Simulation summary

trirutile zinc tantalate, (001) surface, 18.3 Å film
functional: AM05
surface energy: 1.99 J/m^2

orthorhombic Cu1 La1 Ni1 Y1 [Amm2], (010) surface, 3.8 Å film
functional: r2SCAN meta-GGA
surface energy: 1.07 J/m^2

orthorhombic ordered In$_{0.4}$Al$_{0.6}$Sb [Imm2], (010) surface, 11.1 Å film
functional: sX-LDA
remark: doubtful: it includes the strain energy of another functional's geometry
surface energy: 0.58 J/m^2

orthorhombic As5 B4 Ga1 [Imm2], (100) surface, 5.2 Å film
functional: PET-OMat-S (machine-learned potential)
surface energy: 1.03 J/m^2

hexagonal Ag1 Al3 Ge2 La3 [P$\bar{6}$2m], (10$\bar{1}$0) surface, 18.9 Å film
functional: DFT (PBEsol)
surface energy: 1.05 J/m^2

monoclinic ordered Zr$_{0.5}$Ti$_{0.5}$O$_{2}$ [C2/m], (001) surface, 14.4 Å film
functional: SevenNet-l3i5+D3(BJ) (machine-learned potential)
surface energy: 1.34 J/m^2

orthorhombic Mo2 Ta1 W1 [Imm2], (010) surface, 9.0 Å film
functional: DFT (PBEsol)
surface energy: 3.19 J/m^2

monoclinic N2 Ra1 [C2/c], (010) surface, 6.7 Å film
functional: PET-MAD-S 1.6 (machine-learned potential)
surface energy: 0.55 J/m^2

Pd3Ag [P63/mmc], (0001) surface, 4.6 Å film
functional: DFT (PBEsol)
surface energy: 1.44 J/m^2

Ta3C2 [R-3c], (10-11) surface, 6.7 Å film
functional: PET-OMAD-S (machine-learned potential)
surface energy: 3.52 J/m^2

tetragonal Pt1 Sc2 Sn1 [P4/mmm], (110) surface, 4.6 Å film
functional: optPBE-vdW
remark: doubtful: it includes the strain energy of another functional's geometry
surface energy: 1.02 J/m^2

CrPd4 [I4/m], (001) surface, 7.7 Å film
functional: HSEsol
remark: not the ground state; doubtful: it includes the strain energy of another functional's geometry
surface energy: 1.65 J/m^2